Computed values

crystal; symmetry; system; functional; ρ(300 K) [μΩ·cm]; expt.
AlB2-type ZrB2; P6/mmm; at 5 GPa; DFT-PBEsol; 4.5; ZrB2 (AlB2 type, P6/mmm) at ambient pressure: resistivity = 9.2 μΩ cm (293 K)